formula  space group  case  method  remark  result
InBiTe3  P-1, triclinic  V_Bi^{×} defect, supercell size: 30 atoms, reference: pure elements  PET-OMAD-S+D3(BJ) (machine-learned potential)  -  defect formation energy 1.07 eV
CdO  P63/mmc  (10-10) surface, 10.0 Å film  HSE06  -  mean distance to the nearest neighbour 2.188 Å; distance between the film's outermost nuclei 7.686 Å; shortest distance between two atoms 2.166 Å
Cu3Ni8  C2/m, monoclinic  -  PBEsol  -  mean distance from Cu to its 12 nearest neighbours 2.475 Å
Al6Cu2Mo  P-3m1, trigonal  W_Mo defect, substituted fraction x = 1/4  SCAN  -  density of states within about 0.4 eV of the Fermi level 0.388 states/eV per atom
V2O5  P21/c, monoclinic  -  N12  doubtful  hole mass (harmonic mean over directions) 2.475 m_e
Al16Ni7Ti6  Fm-3m, cubic  V_Ni^{×} defect (site 2 of 2), periodic cell with 29 atoms  BLYP  -  density of states within about 0.4 eV of the Fermi level 0.456 states/eV per atom
NaCN4H3O  Pmma, orthorhombic  2D sheet, thickness of 2 layers  HSE06+D3  doubtful  hole mass (harmonic mean over directions) 1.989 m_e
HgCdC4N4Se4  P1, triclinic  I_Se defect, substituted fraction x = 1/8  PBEsol  doubtful: it relaxed to a cell whose proportions differ from the given one's by over 8%  net spin moment of the cell 0.988 μB; largest spin moment on one atom 0.242 μB
Zn4RhIrSi2(11-20) surface  P-6m2, hexagonal  6.0 Å thick  r²SCAN+SOC  doubtful: it includes the strain energy of another functional's geometry  surface energy 1.58 J/m²
Bi2AsS(11-20) surface  R-3m, rhombohedral  8.0 Å thick  PBEsol  doubtful  work function 4.15 eV
CaAuCuGe2  I-4m2  -  PBEsol  -  volume 18.5 Å³ per atom
ordered PtS0.2Se1.8  P3m1, trigonal  V_Se^{×} defect (site 2 of 9), periodic cell with 60 atoms  HSE03  -  density of states within about 0.4 eV of the Fermi level 0.174 states/eV per atom
Cs2SeCl6  Fm-3m  (110) surface, 10.9 Å film  r²SCAN  -  surface energy 0.12 J/m²
CrMoAs2P2  Cm, monoclinic  -  LDA  doubtful: it includes the strain energy of another functional's geometry  energy of mixing from MoCrAs4 and MoCrP4 in the Cm structure 15.13 meV/atom
V2CGe(11-20) surface  R3m, rhombohedral  8.8 Å thick  HSE12s  -  density of states within about 0.2 eV of the Fermi level 0.435 states/eV per atom
PbLiNaGeCl6  R3, rhombohedral  -  HSE06  -  calculated band gap 4.73 eV
Ti6CSb2(111) surface  Fm-3m, cubic  4.8 Å thick  LDA  doubtful: it includes the strain energy of another functional's geometry  surface energy 1.74 J/m²
In2PdHf6  P-62m, hexagonal  Sn_In defect, substituted fraction x = 1/6  BEEF-vdW  doubtful: it includes the strain energy of another functional's geometry  substitution energy -0.74 eV
AlAu2Zr3  Fd-3m, cubic  Zn_Au defect, substituted fraction x = 1/8  PBEsol  -  substitution energy 0.53 eV
Gd4Sr3O9  R3, rhombohedral  V_Sr^{×} defect (site 1 of 3), periodic cell with 32 atoms  r²SCAN  -  calculated widest gap near the Fermi level 3.036 eV; calculated gap between filled and empty levels 0.000 eV
CdTlFBr2  P21/m, monoclinic  2D sheet, thickness of 2 layers  r²SCAN-L  -  ionization potential 6.59 eV
Sn3TaS8  P2/m, monoclinic  Cu_i^{×} defect, supercell size: 24 atoms, reference: pure elements  rVV10  -  defect formation energy -0.29 eV
Ni4Co3  I4/mmm, tetragonal  Zn_Co defect (next to 4 Co and 8 Ni), x_Zn = 16.7%  r²SCAN  -  lattice constant a 2.487 Å; lattice constant c 24.37 Å; mean distance from the doped site to its 12 nearest neighbours 2.495 Å; change in volume per atom 1.587 %
HfTiPd4Al2  P-6m2  -  PET-MAD-S 1.6 (machine-learned potential)  -  volume 16.3 Å³ per atom